[WC] ScPd4Au5 (space group P-1), (001) surface, 6.1 Å film: WF = 5.1 eV
[HISS] rhombohedral Ba2IrNiZn6 (space group R-3m, No. 166), (10-10) facet, t_film = 7.6 Å: WF = 2.9 eV
[DFT-r2SCAN] TiAu2 (space group I4/mmm), (101) surface, 9.5 Å film: WF = 4.9 eV
[r²SCAN+D3(BJ)] monoclinic AlB7N4P4 (space group Cm, No. 8), atomically thin sheet, layer count 1 (remark: doubtful: the k-mesh, or the interpolation on it, may be too coarse): WF = 5.2 eV
[DFT-r2SCAN] hexagonal LuPdAl (space group P-62m, No. 189), (10-10) facet, t_film = 6.2 Å: WF = 3.2 eV
[DFT-PBEsol] Au4InGa2, (10-11) film, about 11 Å thick (on the ordered crystal's own axes), with Si for the outermost Ga: WF = 4.6 eV
[DFT-r2SCAN] trigonal In2GaAs2Sb (space group P-3m1, No. 164), (10-10) facet, t_film = 3.4 Å: WF = 4.5 eV
[DFT-PBEsol] orthorhombic SrPd2Sb (space group Pnma, No. 62), (100) facet, t_film = 11.6 Å: WF = 4.2 eV
[DFT-PBEsol] orthorhombic V2AuS4 (space group Imm2, No. 44), (100) facet, t_film = 6.3 Å: WF = 4.8 eV
[DFT-PBEsol] orthorhombic Ti2BN (space group Cmcm, No. 63), (100) facet, t_film = 6.2 Å: WF = 3.8 eV
[mBEEF] Ca2Pt2Cd, (010) film, about 9 Å thick, with Au for the outermost Pt: WF = 4.0 eV
[DFT-PBEsol] tetragonal BaCoGe (space group P4/nmm, No. 129), (100) facet, t_film = 14.0 Å: WF = 2.6 eV